First-principles data

r²SCAN run on La3AuS6 in P-1, (110) surface, 3.6 Å film finished: E_vac − E_VBM = 5.44 eV
GGA-PBEsol run on Zr₃Ta₂AlC₂ in P3m1, no. 156, (112̄0) facet, 6.3 Å thick film finished: specific surface energy = 2.47 J/m^2